Computed values

Task: estimate the r2SCAN result for TiAs$_2$ (space group Pnma).
Answer: formation enthalpy -0.69 eV atom⁻¹

Task: estimate the r2SCAN result for MgAc$_2$O$_4$ (space group I4/mmm).
Answer: formation enthalpy -3.41 eV atom⁻¹

Q: What does r2SCAN give for Pd$_2$BiO$_4$ (space group P$\bar{1}$)?
A: The formation enthalpy is -0.86 eV atom⁻¹.

Q: What does HSE06 give for Mg$_3$CaTe$_4$ (space group Pmn2$_1$)?
A: The formation enthalpy is -1.17 eV atom⁻¹.

Task: estimate the r2SCAN+U result for LiCrO$_5$S (space group C2/c).
Answer: formation enthalpy -1.93 eV atom⁻¹

Task: estimate the PBE result for ZnRbSb (space group P6$_3$/mmc).
Answer: formation enthalpy -0.40 eV atom⁻¹

Q: What does r2SCAN give for KAgTa2O6 (space group Fm-3m)?
A: The formation enthalpy is -2.57 eV atom⁻¹.

Q: What does r2SCAN give for perovskite GaYO$_3$ (space group Pnma)?
A: The formation enthalpy is -3.00 eV atom⁻¹.

Q: What does PBE give for Cs$_3$PO$_4$ (space group P2$_1$/m)?
A: The formation enthalpy is -2.12 eV atom⁻¹.
When Cs3PO4 (Pnma) is measured, the formation enthalpy is -1909 kJ/mol (298 K).

Task: estimate the PBE result for Pt$_3$PrSi (space group P4mm).
Answer: formation enthalpy -1.04 eV atom⁻¹

Q: What does PBE give for Ga$_7$ZnZr$_2$ (space group Pmmm)?
A: The formation enthalpy is -0.36 eV atom⁻¹.

Q: What does r2SCAN give for U$_2$O$_5$ (space group R3m)?
A: The formation enthalpy is -3.33 eV atom⁻¹.

Q: What does r2SCAN+rVV10 give for Y$_2$CaK$_2$Se$_5$ (space group P2/m)?
A: The formation enthalpy is -2.09 eV atom⁻¹.

Task: estimate the r2SCAN result for AgMnLaGe$_2$ (space group I$\bar{4}$m2).
Answer: formation enthalpy -0.56 eV atom⁻¹

Task: estimate the PBE result for AuCu3-type UGe$_3$.
Answer: formation enthalpy -0.33 eV atom⁻¹
Experimentally, it has a formation enthalpy of -25.5 kcal/mol (298 K).

Task: estimate the r2SCAN result for Ti$_5$O$_8$ (space group C2/m).
Answer: formation enthalpy -3.18 eV atom⁻¹

Task: estimate the r2SCAN result for Cs3SrTlSn3 (space group C2/m).
Answer: formation enthalpy -0.42 eV atom⁻¹

Task: estimate the PBEsol result for HfZnN$_2$ (space group P3m1).
Answer: formation enthalpy -1.06 eV atom⁻¹

Q: What does r2SCAN give for PbF$_3$ (space group R$\bar{3}$)?
A: The formation enthalpy is -2.28 eV atom⁻¹.

Q: What does r2SCAN give for Ni$_9$Nb$_2$Ti (space group Pmmn)?
A: The formation enthalpy is -0.32 eV atom⁻¹.

Task: estimate the r2SCAN result for elpasolite LaNaCs$_2$F$_6$ (space group Fm$\bar{3}$m).
Answer: formation enthalpy -3.54 eV atom⁻¹

Task: estimate the r2SCAN result for PtPaGe (space group Pnma).
Answer: formation enthalpy -0.93 eV atom⁻¹

Task: estimate the r2SCAN result for InHf$_3$B (space group Pm$\bar{3}$m).
Answer: formation enthalpy -0.45 eV atom⁻¹

Task: estimate the r2SCAN+rVV10 result for AlSiTe (space group R$\bar{3}$m).
Answer: formation enthalpy -0.29 eV atom⁻¹

Q: What does PBE0 give for HgLuNaF$_6$ (space group P$\bar{3}$)?
A: The formation enthalpy is -3.04 eV atom⁻¹.

Task: estimate the r2SCAN result for OsHf$_2$Si (space group Fm$\bar{3}$m).
Answer: formation enthalpy -0.28 eV atom⁻¹

Task: estimate the r2SCAN result for CrAgRbO$_4$ (space group P31c).
Answer: formation enthalpy -1.64 eV atom⁻¹

Q: What does r2SCAN give for IrSeI (space group F$\bar{4}$3m)?
A: The formation enthalpy is -0.28 eV atom⁻¹.

Task: estimate the r2SCAN result for WNb$_3$GdC$_5$ (space group R3m).
Answer: formation enthalpy -0.42 eV atom⁻¹

Task: estimate the r2SCAN+U result for Cr$_2$MoO$_6$H (space group Pmn2$_1$).
Answer: formation enthalpy -2.02 eV atom⁻¹

Task: estimate the r2SCAN+U+rVV10 result for NbMnBr$_6$ (space group R$\bar{3}$).
Answer: formation enthalpy -1.05 eV atom⁻¹

Q: What does r2SCAN+rVV10 give for AuPbAgTeSe (space group Cmc2$_1$)?
A: The formation enthalpy is -0.19 eV atom⁻¹.